Computed values

## non-crystalline In–Ga–Zn oxide with [In]:[Ga]:[Zn] = 2:2:1, O atom (bonded to 1 In, 1 Ga and 1 Zn at 1.83 to 2.13 Å), undefected host, quenched structure no. 5
r2SCAN meta-GGA results
remark: such values missed their lab check; a learned potential made the glass
¹⁷O quadrupole coupling C_Q (eQV_zz/h): 3.91 MHz
electric-field-gradient (EFG) asymmetry η: 0.44

## amorphous In-Zn oxide (In:Zn = 1:1), O atom (bonded to 3 In and 1 Zn at 2.11 to 2.30 Å), defect-free, quenched sample 2
HSE06 on r²SCAN geometries results
remark: such values missed their lab check; a learned potential made the glass
¹⁷O quadrupole coupling C_Q (eQV_zz/h): 2.83 MHz

## amorphous In-Ga-Zn oxide (In:Ga:Zn = 1:2:1), O atom (bonded to 2 In and 1 Ga; 2.71 Å from the defect) at an O vacancy holding one H (charge -1; as H on metal; the missing O was bonded to 1 In, 1 Ga and 1 Zn; nearest metals In at 2.0 Å, Zn at 2.1 Å, Ga at 2.6 Å, Ga at 3.2 Å and Zn at 3.5 Å)
r2SCAN meta-GGA results
remark: such values missed their lab check; a learned potential made the glass; metals trap two of the electrons, and in HSE06 such forms are almost never as stable as charge +1; includes a lasting rearrangement of the glass
¹⁷O quadrupole coupling C_Q (eQV_zz/h): 5.05 MHz
electric-field-gradient (EFG) asymmetry η: 0.08

## a-InGaZnO4 obtained at a quenching rate of 270 K ps⁻¹, O atom (bonded to 3 In and 1 Zn; 2.72 Å from the defect) at an O vacancy holding one H (charge +1; as H on metal; the missing O was bonded to 2 In and 2 Zn; nearest metals Zn at 2.0 Å, Zn at 2.0 Å, In at 2.1 Å, Zn at 3.2 Å and Ga at 3.3 Å)
r2SCAN meta-GGA results
remark: such values missed their lab check; a learned potential made the glass; includes a lasting rearrangement of the glass
¹⁷O quadrupole coupling C_Q (eQV_zz/h): -3.18 MHz
electric-field-gradient (EFG) asymmetry η: 0.86

## non-crystalline In–Ga–Zn oxide with [In]:[Ga]:[Zn] = 2:1:1, O atom (bonded to 3 In and 1 Ga; 3.65 Å from the defect) at an O vacancy holding two H (charge +2; as one H on metal and a hydroxyl; the missing O was bonded to 3 In and 1 Zn; nearest metals Zn at 1.8 Å, In at 2.1 Å, In at 2.4 Å, In at 2.4 Å and Ga at 3.8 Å)
HSE06 on r²SCAN geometries results
remark: such values missed their lab check; a learned potential made the glass
¹⁷O quadrupole coupling C_Q (eQV_zz/h): -1.75 MHz

## amorphous In-Ga-O with In:Ga = 3:1, O atom (bonded to 2 In and 1 Ga at 1.86 to 2.20 Å), undefected host, quenched structure no. 1
LAK on r²SCAN geometries results
remark: such values missed their lab check; a learned potential made the glass
¹⁷O quadrupole coupling C_Q (eQV_zz/h): 4.79 MHz

## non-crystalline In–Ga–Zn oxide with [In]:[Ga]:[Zn] = 10:1:1, O atom (neighbours In at 2.12 Å (which has 5 O), In at 2.18 Å (6 O), In at 2.26 Å (6 O); 2.78 Å from the defect) at interstitial H (charge -1; as H on metal; nearest metals In at 1.9 Å, In at 2.3 Å, In at 2.9 Å, Ga at 3.1 Å and Ga at 3.4 Å)
LAK on r²SCAN geometries results
remark: such values missed their lab check; a learned potential made the glass; usually not the lowest form at this charge
¹⁷O quadrupole coupling C_Q (eQV_zz/h): 3.25 MHz
electric-field-gradient (EFG) asymmetry η: 0.58

## non-crystalline In–Ga–Zn oxide with [In]:[Ga]:[Zn] = 4:2:3, O atom (bonded to 3 In at 2.05 to 2.11 Å), undefected host, quenched structure no. 2
r2SCAN meta-GGA results
remark: such values missed their lab check; a learned potential made the glass
¹⁷O quadrupole coupling C_Q (eQV_zz/h): 5.77 MHz
electric-field-gradient (EFG) asymmetry η: 0.35